Calculated properties

According to an optimally tuned hybrid (PBE-based), Ag2Hg2SiS5 (space group C2) has a tuned share of exact exchange at short range of 24.2 % and a spread of the Wannier function that it's tuned on of 2.17 Å².